Crystal, Symmetry, Case, expt., Functional, Remark, Electron effective mass [m_0]
tetragonal Cs2InCl5, "P4/mmm, No. 123", -, -, LDA, -, 1.05
rhombohedral InAl4P4Sb, "R3m, No. 160", +1% isotropic strain within the (0001) plane, -, HSE06, -, 0.35
monoclinic Ba3Sr2CdO6, "C2, No. 5", -, -, PBEsol, -, 0.36
triclinic C4H5BrN2O, "P-1, No. 2", -3% isotropic strain within the (001) plane, -, r²SCAN+D3(BJ), doubtful, 3.48
rhombohedral calcium nitride chloride, "R-3m, No. 166", -, -, PBEsol, -, 0.57
C10HgMn2O10, P-1, -, -, rVV10, doubtful, 3.81
orthorhombic BaSr3O3, "Imm2, No. 44", -, -, vdW-DF3-opt2, doubtful: the gap is so narrow that the bands may be inverted, 0.26
triclinic C4H12F4O2Se2Sn2, "P-1, No. 2", -, -, HSE06+D3(BJ), doubtful, 1.73
tetragonal germanium, "P4_32_12, No. 96", -0.5% isotropic strain within the (001) plane, unstrained Ge (Fd-3m): electron mass = 0.082 m_e (light electrons (smaller of two masses)), r²SCAN+rVV10, -, 0.11
trigonal Zn3Cd3SSe5, "P3m1, No. 156", -, -, r2SCAN, -, 0.12
rhombohedral HgCd3Zn4Te8, "R3m, No. 160", +2.4% shear deformation between [0001] and [1-100], -, PBEsol, -, 0.05
ramsdellite titania, -, -, "TiO2 (anatase, I41/amd): electron mass = 1 m_e (single crystal)", PBEsol, -, 2.42
triclinic C10H10Cl2CdN6O2, "P-1, No. 2", -, -, r²SCAN+D3(BJ), doubtful, 4.51
tetragonal ordered Cd0.5Zn0.5Te, "P-4m2, No. 115", uniaxially strained by +1% along [110], -, r2SCAN, -, 0.10
tetragonal MgNa2SnSe4, "I-4, No. 82", -, -, HSE06, doubtful: it relaxed to a cell whose proportions differ from the given one's by over 8%, 0.29
orthorhombic magnesium indium telluride, "Ama2, No. 40", -, -, LDA, -, 0.10